Calculated properties

We ran r2SCAN+rVV10 on K3GaCl6 (Cmc2_1, no. 36) and found that its calculated min. direct gap is 3.65 eV.